Simulation summary

At the ωB97M-V/SMD//B3LYP-D4 level, the aqueous oxidation of the Ge-Ge bond of GeH2(GeH3)-GeH3 (a cluster model of germanium) by H2O2 with HF (3 additional explicit water molecules, 1 M preassociated etchant, single-step oxidation) (remark: this method missed its lab check; B3LYP-D4 and ωB97M-V disagree, so the saddle may be misplaced; probably too high, as this functional overestimates saddles with a long O-O bond; ωB97M-V's barriers for Ge and SiGe are far above those from measured etch rates) shows a gas-phase electronic energy component of the Gibbs free energy of activation at 25 °C of 120.7 kJ mol⁻¹, a continuum solvation contribution to ΔG‡ at 25 °C of 4.8 kJ mol⁻¹, a ZPE contribution to ΔG‡ at 25 °C of -6.0 kJ mol⁻¹, a thermal contribution to the activation enthalpy (excluding zero-point energy) at 25 °C of 1.8 kJ mol⁻¹ and a −TΔS‡ at 25 °C of 49.5 kJ mol⁻¹.

At the ωB97M-V/SMD//B3LYP-D4 level, the aqueous oxidation of the Si-Si bond of SiHF2-SiH3 (a cluster model of silicon) by HO2⁻ (3 further explicit waters, etchant at 1 mol/L, multistep oxidation) (remark: this method missed its lab check) shows a ΔEel(separated reactants → reactant complex) of -37.0 kJ mol⁻¹, a ΔEel (separated reactants → INT1 adduct) of -56.5 kJ mol⁻¹, an electronic energy of the second transition state relative to the separated reactants (Si-O forms and Si-O breaks) of -41.5 kJ/mol, an electronic energy of the second intermediate relative to the separated reactants (with the bond whole) of -55.3 kJ/mol, an electronic energy of INT3 (adduct) relative to the separated reactants of -112.8 kJ mol⁻¹ and an electronic energy of the fourth transition state relative to the separated reactants (Si-O forms, Si-Si breaks and O-O breaks) of -72.5 kJ/mol.

According to HSE06, the Ru(i) defect in Si (elemental silicon) (charge 0, spin 1, about Td symmetry, nucleus: Si with 4 Si at 2.35 to 2.36 Å, 4.52 Å from the atom with the most spin, mean of 12 alike) has a Voronoi spin population of the atom of 0.014 electrons, a local s-channel spin population (PAW-sphere projection) of 0.002 electrons and a PAW-sphere p spin population of the atom of 0.005 electrons.

At the r2SCAN level, a Ga atom (neighbours O at 1.81, 1.84 and 1.92 Å; H at 1.57 Å; nearest metal Zn at 2.94 Å; 1.57 Å from the defect) at an O vacancy holding one H (charge -1; as H on metal; the missing O was bonded to 2 Ga and 1 Zn; nearest metals Ga at 1.4 Å, Zn at 1.5 Å, Ga at 2.1 Å, Zn at 3.1 Å and Ga at 3.3 Å) in amorphous gallium-zinc oxide (2:1 Ga:Zn) (remark: such values missed their lab check; a learned potential made the glass; metals trap two of the electrons, and in HSE06 such forms are almost never as stable as charge +1) shows a ⁷¹Ga NMR quadrupolar coupling parameter C_Q of -22.7 MHz and a ηQ of 0.69.

At the r2SCAN level, Ge on N's site in beta-Si3N4 (P63/m) (on the N site with 3 Si neighbours at a mean 1.74 Å, net spin 0 μB at charge +3 and 1 μB at charge +2, in a metastable form at charge +2) (remark: it has rearranged away from the named sites; one charge is never the lowest (negative U); such energies were too low in their lab check) shows a vertical emission energy for radiative capture of an electron by the defect in charge state +3 of 3.43 eV and a vertical optical ionization energy, hole to the valence band, initial charge state +3 of 1.56 eV.

At the ωB97M-V//ωB97X-D3(BJ) level, the gas-phase dissociative ionization e⁻ + SnCl3(acac) → SnCl2(acac) + Cl⁺ + 2 e⁻ (acac: acetylacetonato) (remark: not checked against measurements) shows a thermodynamic threshold energy at 0 K of 16.49 eV.

At the B3LYP-D4/C-PCM level, INT2 for Ga–P cleavage by HF in the GaP cluster model GaCl2(H2O)-PH2 in aqueous solution (3 further explicit waters, etchant at 1 mol/L, a path on which the metal first binds the new group; at this point: with the bond whole and a new group other than water on the metal) shows a length of the Ga–P bond to the leaving group of 2.562 Å, a Ga–F bond distance (new bond) of 1.860 Å and a ∠(new bond, bond to LG) of 84 degrees.

At the PBE0-D3(BJ) level, the gas-phase reaction GaMe2F → GaMeF + Me shows an initial-state Ga-C bond length for the ligand that is lost of 1.941 Å, a total Wiberg-Mayer bond order to the leaving ligand of 0.88, a relaxed stretching force constant of the bond being broken of 244 N/m, a net Bader charge on the leaving group in the reactant of -0.38 e and a vertical bond dissociation energy, electronic energy only of 355 kJ mol⁻¹.

According to r²SCAN on r²SCAN+rVV10 geometries, 2H-MoS2:Nb (P63/mmc, [Nb] = 7.7×10²⁰ cm⁻³, 4.17% of Mo sites) (layered bulk, neutral dopants in a periodic supercell, undoped r2SCAN+rVV10 lattice parameters, without SOC) (remark: the same calculation in HSE06 missed its lab check) has an optical mass for E ∥ c in the rigid-band model of the undoped crystal at matched hole density of 1.07 mₑ and an optical effective mass in the plane normal to c of the pure host with the Fermi level rigidly shifted to give the same hole density of 0.781 mₑ.

At the ωB97X-D3(BJ) level, gaseous HfCl2(NH2)2⁺ (doublet, cation of: diamidodichlorohafnium) shows a Hirshfeld charge on Hf of 0.87 e, a Hirshfeld charge on each Cl atom of -0.10 e, a partial charge carried by each NH₂ moiety in the Hirshfeld scheme of 0.17 e, a Hirshfeld Nα − Nβ for the Hf atom of -0.05, a spin population (Hirshfeld) of each chlorine atom of 0.00 and a Hirshfeld spin population on each NH2 ligand of 0.53.

At the PBE0-D3(BJ)/SMD//B3LYP-D4 level, the solution-phase reaction H3PO4 + Si(OH)(SiH3)3 → Si(OH)(SiH3)2(OP(O)(OH)2) + SiH4 (solvent: water) (in pure water, 1 M undissociated molecules, continuum solvation only) (remark: checked against only a few measurements) shows a ΔrG(25 °C) of -74.3 kJ mol⁻¹.

At the HSE06 level, Ti on Hf's site next to a vacancy of O in monoclinic HfO2 (P21/c) (charge +1, spin 1/2, on the O site with 3 Hf at a mean 2.08 Å, about C1 symmetry, nucleus: Hf with 6 O at 2.00 to 2.21 Å, 3.56 Å from the atom with the most spin) (remark: hardly checked against measurements for such a metal; the isotropic part lacks core polarization) shows a ¹⁷⁷Hf Fermi contact hyperfine interaction of -5.07 MHz and a ¹⁷⁷Hf anisotropic hyperfine parameter b (A∥ = a + 2b) of 0.87 MHz.

At the PBEsol ΔSCF on r²SCAN+rVV10 geometries level, a C atom (in C6H13S; bonded to 2 H and 2 C; C-C 1.52 to 1.53 Å) of reacted HexSH (split into C6H13S (on Mo) and H (on Mo)) on (110) surface of molybdenum with a 2×1 superstructure of oxygen in threefold hollows at half-monolayer coverage (0.89 nm⁻² coverage) (remark: its lab check passed, but had no case like this; other products may be lower) shows an EB(C 1s) (EF = 0, calibrated to one experimental line) of 284.99 eV.

According to rev-vdW-DF2 on r²SCAN+rVV10 geometries, the reaction Si-N + HCl → Si-Cl + H-N of one molecule with one Si-N bond in SiOCN glass (H atomic fraction 11%, model stoichiometry Si40O40N18C10H14) (one scissile bond (1.75 Å) chosen for a low-lying product state, attacked Si centre bound to 2 O and 2 N, leaving-group N bound to 3 Si at 125° and 126° to the scissile bond) (remark: the same calculation in r2SCAN+rVV10 missed its lab check on reaction energies; the glass is a bond-switching model) has a reaction energy ΔE referenced to the isolated molecule and the bare glass, negative if favorable of -0.91 eV.

According to rev-vdW-DF2 with HSE06 band edges, C on O's site in MgO (Fm-3m) (with the pure elements as reservoirs) (remark: not checked against measurements) has a formation energy with the Fermi level at midgap of 10.10 eV and a stable charge state q at midgap EF of 0.00 e.

At the RPBE//rev-vdW-DF2 level, the reaction Ni(tmeda)Cl2* → Ni(CH3N(CH2)CH2CH2N(CH3)CH3)Cl2* + H* on Al/Ni-terminated NiAl(110) precovered with 6.1 Cl per nm² (1.64 nm² cell, tmeda: tetramethylethylenediamine) (remark: the search may have missed a lower arrangement of the layer; the barrier may be too low, as DFT didn't follow the whole path; may be bound too weakly, as this method favours another spin) shows a transition-state energy relative to the adsorbed reactant of 1.46 eV and an ETS(covered) − ETS(clean), both relative to the gas phase of -0.09 eV.

At the optB88-vdW//rev-vdW-DF2 level, D011 nickel trialuminide (remark: not checked against measurements) shows a Gf at 200 °C (harmonic phonon calculation) of -0.417 eV atom⁻¹, a Gf at 300 °C (harmonic phonon calculation) of -0.414 eV atom⁻¹ and a Gf at 400 °C (harmonic phonon calculation) of -0.411 eV atom⁻¹.

According to rev-vdW-DF2, the dissociation of adsorbed CH3NH into adsorbed CH3N and H on W(110) (remark: this method missed its lab check) has a transition-state energy relative to the adsorbed reactant of 0.41 eV.

At the PBEsol on HSE06 geometries level, interstitial H (charge +1; 0.7 Å into the Si from the interface; nearest its centre are H at 0.0 Å, Si at 1.6 Å and Si at 1.6 Å) in a stack of SiO2 on Si(111) (remark: atoms' shifts narrowly missed their lab check; one small model of the interface) shows a change in Si 2p binding energy on introducing the defect (initial-state model, single atom, lower in value of 2 kinds of site 1.6 Å from the defect centre) of 0.96 eV, a defect-induced chemical shift of the silicon 2p binding energy (initial state, one atom, higher-valued of 2 environments at 1.6 Å from the defect centre) of 1.02 eV, a defect-induced O 1s BE shift in the initial-state approximation (one atom, 2.6 Å from the defect center) of 0.75 eV, a defect-induced initial-state Si 2p binding-energy shift averaged over 2 atoms 3.1 Å from the defect center (lower-valued of 2 site types at that distance) of 0.43 eV, a defect-induced chemical shift of the silicon 2p binding energy (initial state, one atom, higher-valued of 2 environments at 3.1 Å from the defect centre) of 0.52 eV and a defect-induced Si 2p BE shift in the initial-state approximation (one atom, 3.2 Å from the defect center) of 0.49 eV.

According to rev-vdW-DF2, Pt in place of one Nb atom 4.1 Å below the Si-terminated NbSi2(10-12) surface has a Pt height above the topmost atoms of the clean surface of -4.20 Å, a shift of Pt from its lattice site of 0.10 Å, a distance between Pt and the closest Si atom of 2.63 Å, a Bader net atomic charge Q(Pt) of -1.04 e and a maximal displacement magnitude among host atoms of 0.22 Å.

At the transition-state theory on RPBE with PBEsol's prefactor level, a single Cu adatom on two layers of pseudomorphic Rh on Ir(111) (remark: not checked against measurements; the added element's arrangement is assumed) shows a k_hop per path along the easiest direction (T = 25 °C) of 3.9e+10 s⁻¹ and a k_hop per path along the easiest direction (T = 100 °C) of 8.7e+10 s⁻¹.

According to ωB97M-V//PBE0-D3(BJ), the gas-phase reaction BEt3 + H2S → BEt2(SH) + C2H6 (remark: not checked against measurements) has an enthalpy change of the reaction at 298 K of -80.3 kJ mol⁻¹, a Gibbs free energy of reaction at 298 K and 1 bar of -81 kJ mol⁻¹, a Gibbs free energy of reaction at 500 K and 1 bar of -81 kJ mol⁻¹ and a Gibbs free energy of reaction at 700 K and 1 bar of -82 kJ mol⁻¹.

According to TASK on r²SCAN geometries, cubic SiC (3C, F-43m) with 6.25% of the carbon atoms replaced by tellurium (3.0×10²¹ cm⁻³) (without spin-orbit coupling, periodic arrangement of neutral dopant atoms, undoped bulk r2SCAN cell dimensions) (remark: not checked against measurements) has a ΔEV on doping (host-core aligned) of 0.196 eV, a Bloch character retained by the valence band edge of 77 %, a Te contribution to the valence band maximum of 21 %, an energy shift of the bottom of the conduction band on doping, with the cores of the host atoms lined up of -0.479 eV, a band-unfolding weight of the CBM state of 97 % and a Te character at the bottom of the conduction band of 7.3 %.

At the r²SCAN-D4//ωB97X-D3(BJ) level, the gas-phase dissociative electron attachment e⁻ + MoCp(NH2) → MoCp⁻ + NH2 (remark: not checked against measurements) shows a thermodynamic threshold energy at 0 K of 3.02 eV.

At the ωB97X-D3(BJ) level, gaseous Ta(NtBu)Br2⁺ (singlet, cation of: dibromo(tert-butylimido)tantalum) shows a zero point energy (ZPE) of 3.522 eV.

At the ωB97M-V//ωB97X-D3(BJ) level, gas-phase fragmentation of the WOCl4(AsH3)⁻ anion to O⁻ and neutral WCl4(AsH3) (remark: not checked against measurements; far from the other functionals) shows a fragmentation energy at 0 K of 7.75 eV.

According to r²SCAN+rVV10, wurtzite Al0.67Sc0.33N with Ga on 16.7% of the cation sites ((0001) film at +2% biaxial strain, one quasi-random Al24Sc16Ga8N48 cell) has an effective coordination number around N of 3.8 and an average bond distance of N to its bonded neighbors of 1.971 Å.

According to r²SCAN+rVV10, one Xe atom on free-standing graphene with a six-atom hole (one ring) whose 6 rim atoms are replaced by O (in its physisorption well) has a distance to the membrane center plane of 2.46 Å, a lateral distance d_lat to the centre of the defect of 0.03 Å, a QTAIM charge of Xe of 0.02 e, a closest Xe···O contact distance between guest and sheet of 3.73 Å, a maximum atomic displacement Δr_max within the membrane of 0.01 Å and a magnetic moment from the integrated net spin density of 0.00 μB.

At the r²SCAN+rVV10 level, tetragonal (P42/nmc) Hf0.5Zr0.5O2:Sc with Sc at a cation-site fraction of 6.25% and compensating V_O at an O-site fraction of 1.56% (in-plane lattice fixed to the polar phase's (111) plane at +1% biaxial strain, most stable orientation of this phase, one Hf15Zr15Sc2O63 special quasirandom structure) (remark: this method missed its lab check) shows a ΔE relative to the polar Pca2_1 film of 33.0 meV per formula unit.

At the harmonic transition-state theory on optB88-vdW//rev-vdW-DF2 level, the dissociation of adsorbed CH2C(O)O into adsorbed CH2CO and O on Pt(111) (remark: the same calculation in rev-vdW-DF2 missed its lab check on barriers) shows a lg(k_fwd/s⁻¹) at 200 °C of 3.5, a lg(k_fwd/s⁻¹) at 300 °C of 5.3, a lg(k_fwd/s⁻¹) at 400 °C of 6.5 and a log10 of the reverse rate constant in s⁻¹ at 300 °C, per site at unit coverages of 4.8.

According to HISS, F on O's site in amorphous In2O3 (at an O site originally bonded to In at 2.06 Å, In at 2.13 Å, In at 2.21 Å, In at 2.44 Å, Fermi level at the conduction band minimum, against ½F2 and ½O2) (remark: a learned potential made the glass; not checked against measurements; one site in one model; the ion has left its site, so it's more like an interstitial near a neutral vacancy; includes a lasting rearrangement of the glass) has a charged-state formation energy (q = -1) of 1.17 eV.

At the r²SCAN+rVV10 level, polar Pca2₁ ZrO2 containing Sr on 3.12% of cation sites together with compensating O-site vacancies on 1.56% of O sites ((001) film with εxx = εyy = -3% in the film plane, one Zr31SrO63 SQS supercell, all polar units switched together via the tetragonal phase) (remark: not checked against measurements) shows a polarization reversal barrier of 43.0 meV per formula unit, a relative energy of the reversed state (initial state = 0, dopants not redistributed) of 35.5 meV per formula unit and a spontaneous polarisation along c, taken as half the switched charge of 55.5 μC/cm2.